Computed values

Q: What does MACE-MPA-0 (machine-learned potential) give for triclinic AuAgLi2P4 [P1, No. 1] (1:1 superlattice)?
A: The bulk modulus is 50 GPa.

Q: What does DFT-PBEsol give for orthorhombic CuFeNiCo [Pmn21, No. 31] (2:2 superlattice)?
A: The volume is 10.8 Å³/atom.

Q: What does DFT-PBEsol give for tetragonal CoFeBaP2 [I-4m2, No. 119]?
A: The formation energy is -0.95 eV/atom.

Q: What does PET-OMAD-S+D3(BJ) (machine-learned potential) give for triclinic InHS [P-1, No. 2] (remark: doubtful: it relaxed to a cell whose proportions differ from the given one's by over 8%)?
A: The formation energy is -0.37 eV/atom.

Task: estimate the HSEsol result for tetragonal BiIn2CoLa [P4/mmm, No. 123].
Answer: bulk modulus 74 GPa

Q: What does DFT-PBEsol give for hexagonal FeZr3Hf3Se2 [P-62m, No. 189] (1:1 superlattice)?
A: The calculated band gap is 0.00 eV.

Task: estimate the DFT-HSE06 result for tetragonal Zn2SeS [P4/nmm, No. 129] (4:4 superlattice).
Answer: calculated band gap 0.00 eV

Task: estimate the DFT-HSE06 result for orthorhombic RuAlTi [Pmma, No. 51] (2:2 superlattice).
Answer: density of states within about 0.4 eV of the Fermi level 0.440 states/eV per atom

Task: estimate the DFT-PBEsol result for monoclinic RhNiCs2S4 [P2/m, No. 10] (3:3 superlattice).
Answer: density of states within about 0.4 eV of the Fermi level 0.387 states/eV per atom, spin polarisation near the Fermi level 41.46 % and largest spin moment on one atom 0.641 μB

Task: estimate the DFT-r2SCAN result for monoclinic Hg4Mg2S4TeSe [Cm, No. 8].
Answer: hole mass (harmonic mean over directions) 0.235 m_e

Q: What does MACE-MPA-0 (machine-learned potential) give for BaSrO4 [P-1] (2 + 2 superlattice)?
A: The bulk modulus is 73 GPa.

Q: What does DFT-PBEsol give for monoclinic BiCaSbO4 [C2/m, No. 12] (2:2 superlattice)?
A: The calculated band gap is 1.84 eV.